With HSE06 hybrid DFT, we obtain for tetragonal Ba4 C2 Cu1 Na1 O10 (I-42m) a unit-cell edge length a of 5.838 Å and a c of 15.43 Å.
With RS-DDH, we obtain for Mg substituting for Cd in CdSiP2 (I-42d) (1 in 8) a calculated largest gap near E_F of 1.925 eV and a calculated energy of the lowest unoccupied state relative to the highest occupied state of 1.925 eV. In experiments on undoped CdSiP2 (chalcopyrite, I-42d), the band gap is 2.2 eV (0 K).
Calculations on monoclinic Sc-Mn-Zn-Cd compound Sc2Mn3ZnCd3 (Cm) with r2SCAN meta-GGA yield a density of 7.447 g/cc, an average nearest-neighbor distance of 2.645 Å, a unit-cell edge length a of 8.645 Å, a cell length b of 4.865 Å, a c of 8.088 Å and a lattice angle β of the conventional cell of 120.5 deg.
With HSE06 hybrid DFT, we obtain for Cu6InO8 (I4/mmm) a density of states within about 0.4 eV of the Fermi energy of 0.327 states/eV per atom.
With r2SCAN+rVV10, we obtain for a neutral Mn vacancy in CrMn2SbO6 (P21/c) (40-atom cell) (remark: not the ground state) a calculated largest gap near E_F of 0.930 eV and a calculated energy of the lowest unoccupied state relative to the highest occupied state of 0.246 eV.
Calculations on cubic Y-Al compound Y3Al(111) surface (Pm-3m) (thickness t = 10.9 Å) with r2SCAN+rVV10 (remark: doubtful: it includes the strain energy of another functional's geometry) yield an E_surf of 1.19 J m-2.
With r2SCAN meta-GGA, we obtain for CrPt5 (P4/mmm) (remark: doubtful) a heat of formation of -0.14 eV per atom.
Calculations on a neutral Mg antisite on the Pt site in orthorhombic Mg-Hf-Pt-Bi compound MgHfPt2Bi2 (Fdd2) (vs. pure elements, 24 atoms/cell) with optPBE-vdW (remark: doubtful: it includes the strain energy of another functional's geometry) yield an E_form of 3.42 eV.